HSE12 predicts that the Ru<sub>2</sub>PtNiAl<sub>4</sub>(110) surface in P4/mmm, tetragonal (10.6 Å thick film) has a work function φ of 4.94 eV.
N12-SX predicts that KRuO<sub>3</sub> in P2<sub>1</sub>/c, monoclinic has a highest spin moment of any atom of 0.634 μ_B.
SevenNet-l3i5 (machine-learned potential) gives CaBiO<sub>2</sub>I in Cmcm, orthorhombic a formation energy of -1.86 eV atom⁻¹.
DFT-r2SCAN predicts that neutral selenium on the indium site (site 1 of 3) in a sheet of ordered In<sub>0.875</sub>Ga<sub>0.125</sub>Se (supercell of 32 atoms) (remark: doubtful) has a CBM depth below vacuum of 5.47 eV.
DFT-PBEsol predicts that CaPd<sub>6</sub>In<sub>6</sub> in Immm, orthorhombic has a formation energy of -0.56 eV atom⁻¹.
SevenNet-0 (machine-learned potential) gives a chromium substitutional on platinum (next to 6 Se) in ordered PtSSe<sub>0.75</sub>Te<sub>0.25</sub> in P3m1, trigonal (1 out of 12) (remark: doubtful: it includes the strain energy of another functional's geometry) an energy of substitution of -0.22 eV.
DFT-HSE06 predicts that BaSrAg8Zn2 in P-6m2 has a volume of 22.3 A^3/atom.
rVV10 predicts that an atomically thin sheet of Mg<sub>2</sub>VI<sub>6</sub> in C2/m, monoclinic (1-layer slab) has a VBM depth below vacuum of 4.92 eV.
DFT-r2SCAN gives a tin substitutional on antimony in lithium thioantimonate in I-42m, tetragonal (1 out of 8) an a-axis length of 5.643 Å, a lattice parameter c of 10.95 Å, a mean distance between the dopant and its 4 nearest neighbours of 2.400 Å and a relative change in mean atomic volume of -0.067 %.
r2SCAN+rVV10 predicts that the (100) surface of VCoNi2Si5 in Imm2 (3.8 Å film) has a surface energy σ of 2.04 J/m^2.
DFT-r2SCAN predicts that Cu<sub>3</sub>Pt<sub>2</sub>Ag<sub>4</sub> in Fmm2, orthorhombic has a ρ<sub>calc</sub> of 12.45 g/cm3, a mean nearest-neighbour distance of 2.678 Å, an a-axis length of 3.896 Å, a lattice parameter b of 12.03 Å, a lattice parameter c of 11.52 Å and an average distance from Pt to its 12 nearest neighbors of 2.748 Å.
DFT-HSE06 gives Zr<sub>10</sub>Ga<sub>6</sub>C in P-31m, trigonal a formation energy of -0.69 eV atom⁻¹.